Computed values

AM05 gives CdMoN2 (P63mc) a DOS near EF (about ±0.2 eV) of 0.149 states/eV per atom.

LDA predicts that Ag2Fe2TeS3 (C2) (remark: not the ground state; doubtful) has a DOS near EF (about ±0.2 eV) of 0.664 states/eV per atom.

TM gives La2YO3 (P-3m1) a DOS near EF (about ±0.2 eV) of 0.458 states/eV per atom.

r2SCAN predicts that NiMgGe (P4/nmm) has a DOS near EF (about ±0.2 eV) of 0.567 states/eV per atom, a ħω_p (directional average) of 5.814 eV, a free-carrier plasma energy in the ab plane of 5.990 eV, a ħω_p,c of 5.446 eV, a product of resistivity and electron mean free path, averaged over directions of 9.059 10⁻¹⁶ Ω m² and a basal-plane ρλ of 8.181 10⁻¹⁶ Ω m².

PBEsol predicts that Co2NiAl3 (C2/m) (-3% biaxial strain in the (001) plane) has a DOS near EF (about ±0.2 eV) of 0.418 states/eV per atom, a strain energy of 19.08 meV/atom and a ⟨σ∥⟩ (tension positive) of -8.900 GPa.

In experiments on V2O3 (R-3c), the ordered moment is 1.2 μB (for V). PBEsol+U predicts that corundum-type V2O3 has a DOS near EF (about ±0.2 eV) of 0.061 states/eV per atom, a spin polarization around the Fermi energy of 100 % and a highest spin moment of any atom of 1.928 μB.

BEEF-vdW gives SnGe2 (P-3m1) (-0.5% biaxial strain in the (0001) plane) a DOS near EF (about ±0.2 eV) of 0.072 states/eV per atom, a strain energy of 0.581 meV/atom and a ⟨σ∥⟩ (tension positive) of -0.540 GPa.

SCAN predicts that Hf2MoNi (P4/mmm) (on the lattice of Hf2MoPd) has a DOS near EF (about ±0.2 eV) of 0.822 states/eV per atom and an avg. Fermi velocity vF of 3.756 10⁵ m/s.